Computed values

adsorbate-free GaN(10-10), ordered monolayer of the carboxylic acid C3H6O2 (R-COOH → RCOO* + H*, R = ethyl, H* on a surface anion), 3.04 molecules per nm², 1 per cell
functional: r2SCAN+rVV10 on rev-vdW-DF2 geometries
remark: not checked against measurements
energy change per molecule on reaction of the gas with the uncoated surface (negative if energy is released): -3.84 eV

bare W(110) surface, ordered monolayer of the carboxylic acid C7HF5O2 (R-COOH → RCOO* + ½ H2, R = pentafluorophenyl), 4.04 molecules per nm², 2 per cell
functional: BEEF-vdW on rev-vdW-DF2 geometries
remark: not checked against measurements
energy change per molecule on reaction of the gas with the uncoated surface (negative if energy is released): -2.29 eV
Φ_bare: 5.05 eV

bare rutile TiO2(110), ordered monolayer of the thiol C12H23F3S (R-SH → RS* + H*, R = 12,12,12-trifluorododecyl, H* on a surface anion), 3.49 molecules per nm², 2 per cell
functional: r2SCAN+rVV10 on rev-vdW-DF2 geometries
remark: not checked against measurements; sensitive to the slab's thickness
energy change per molecule on reaction of the gas with the uncoated surface (negative if energy is released): -1.88 eV

bare tetragonal SrTiO3(001), SrO-ended, ordered monolayer of the thiol C18H38S (R-SH → RS* + H*, R = octadecyl, H* on a surface anion), 4.95 molecules per nm², 3 per cell
functional: optB88-vdW on rev-vdW-DF2 geometries
remark: not checked against measurements; protons moved, so the layer isn't quite the equation's product
energy change per molecule on reaction of the gas with the uncoated surface (negative if energy is released): -3.28 eV

adsorbate-free AlN(10-10), ordered monolayer of the thiol C6H5F9S (R-SH → RS* + H*, R = 1H,1H,2H,2H-perfluorohexyl, H* on a surface anion), 2.16 molecules per nm², 1 per cell
functional: rev-vdW-DF2
remark: not checked against measurements
energy change per molecule on reaction of the gas with the uncoated surface (negative if energy is released): -3.54 eV
reaction energy per unit area relative to the uncoated surface and gas-phase molecules (negative = favorable): -7.6 eV/nm²

bare θ-TaN(0001), ending in Ta, ordered monolayer of the phosphonic acid C18H39O3P (R-PO(OH)2 → RPO3H* + ½ H2, R = octadecyl), 4.48 molecules per nm², 1 per cell
functional: rev-vdW-DF2
remark: not checked against measurements; the uncoated surface has a lower, rebuilt form
energy change per molecule on reaction of the gas with the uncoated surface (negative if energy is released): -4.56 eV
reaction energy per unit area relative to the uncoated surface and gas-phase molecules (negative = favorable): -20.5 eV/nm²

bare Ag(111) surface, ordered monolayer of the amine C12H27N (R-NH2 → RNH2*, R = dodecyl), 4.63 molecules per nm², 1 per cell
functional: BEEF-vdW on rev-vdW-DF2 geometries
remark: not checked against measurements
energy change per molecule on reaction of the gas with the uncoated surface (negative if energy is released): -0.92 eV
Φ_bare: 4.65 eV

bare Ta(110) surface, ordered monolayer of the thiol C11H24S (R-SH → RS* + ½ H2, R = undecyl), 5.21 molecules per nm², 2 per cell
functional: rev-vdW-DF2
remark: not checked against measurements
energy change per molecule on reaction of the gas with the uncoated surface (negative if energy is released): -3.44 eV
reaction energy per unit area relative to the uncoated surface and gas-phase molecules (negative = favorable): -17.9 eV/nm²
Φ_bare: 5.06 eV

bare Nb(110) surface, ordered monolayer of the phosphonic acid C8H19O3P (R-PO(OH)2 → RPO3H* + ½ H2, R = octyl), 4.34 molecules per nm², 1 per cell
functional: optB88-vdW on rev-vdW-DF2 geometries
remark: not checked against measurements
energy change per molecule on reaction of the gas with the uncoated surface (negative if energy is released): -4.04 eV

bare Co(0001) surface, ordered monolayer of the carboxylic acid C13H23F3O2 (R-COOH → RCOO* + ½ H2, R = 12,12,12-trifluorododecyl), 4.76 molecules per nm², 1 per cell
functional: rev-vdW-DF2
remark: not checked against measurements
energy change per molecule on reaction of the gas with the uncoated surface (negative if energy is released): -1.95 eV
reaction energy per unit area relative to the uncoated surface and gas-phase molecules (negative = favorable): -9.3 eV/nm²
Φ_bare: 5.23 eV

bare Al(111) surface, ordered monolayer of the phosphonic acid C10H6F17O3P (R-PO(OH)2 → RPO3H* + ½ H2, R = 1H,1H,2H,2H-perfluorodecyl), 2.9 molecules per nm², 1 per cell
functional: BEEF-vdW on rev-vdW-DF2 geometries
remark: not checked against measurements; a thicker slab binds a little more weakly
energy change per molecule on reaction of the gas with the uncoated surface (negative if energy is released): -3.04 eV

adsorbate-free NiAl(110), ordered monolayer of the phosphonic acid C2H7O3P (R-PO(OH)2 → RPO3H* + ½ H2, R = ethyl), 4.33 molecules per nm², 1 per cell
functional: BEEF-vdW on rev-vdW-DF2 geometries
remark: not checked against measurements
energy change per molecule on reaction of the gas with the uncoated surface (negative if energy is released): -2.14 eV
Φ_bare: 4.93 eV